Calculated properties

With HSE06+D3(BJ), we obtain for neutral antisite tellurium on the bromine sublattice (Te_{Br}) in BrSbTe (space group C2/m, no. 12) (36-atom simulation cell) a calculated largest spacing between adjacent energy levels near the Fermi level of 1.178 eV and a calculated energy separation between the highest filled and lowest empty states of 0.000 eV.
With HSE06, we obtain for substitutional bismuth on the sulfur site (Bi_{S}) (site 1 of 3) in B2Li2S5 (space group Cmcm, no. 63) (sublattice concentration 1/30) an a of 15.95 Å, a unit-cell edge length b of 6.693 Å, a c of 6.953 Å, an average distance from the dopant site to its 2 nearest neighbors of 2.284 Å and a lattice volume change on a per-atom basis of 2.567 %.
With PET-OMAD-S (machine-learned potential), we obtain for a neutral Pb vacancy (next to 3 Se and 3 Te) in Pb8SSe3Te4 (space group R-3m) (32-atom cell, from the pure elements) an E_f of 1.52 eV.
With HSE06+D3(BJ), we obtain for HI2Sc (space group R3m, no. 160) a hole effective mass (harmonic mean over directions) of 1.130 m₀, a Hill-averaged shear modulus GH of 22.77 GPa, a VRH Young's modulus of 56.33 GPa and a Poisson's ratio (Hill) of 0.237.
With optB88-vdW, we obtain for neutral hydrogen at an interstitial site (H_{i}) in Ba2GaTe4 (space group P21/m, no. 11) (28-atom cell, chemical potentials of the pure elements) (remark: doubtful: it includes the strain energy of another functional's geometry) an E_f of 1.16 eV.
Calculations on AsBiS6Sr (space group P312, no. 149) with PBEsol yield a volume per atom of 25.2 Å3/atom.
With PET-OMat-S (machine-learned potential), we obtain for ScAuGa (space group P-62m) an E_form of -0.74 eV per atom.
Calculations on a neutral missing phosphorus atom (v_{P}) (site 1 of 4) in ordered AlP0.75As0.25 (space group Amm2, no. 38) (32-atom simulation cell) with DD-PBE0 (remark: doubtful: a hybrid seldom loses a moment, so this one has probably kept a false state from its start) yield a calculated largest spacing between adjacent energy levels near the Fermi level of 1.244 eV, a calculated energy separation between the highest filled and lowest empty states of 0.000 eV, a net magnetic moment of the simulation cell (spin only) of 0.000 Bohr magnetons and a max. atomic spin moment ms of 0.000 Bohr magnetons.